{"formula": "Mg2ZnO3", "sg": "P-3m1", "case": "-1.6% (0001) biaxial strain", "xc": "r2SCAN", "V/N [Å³/atom]": 9}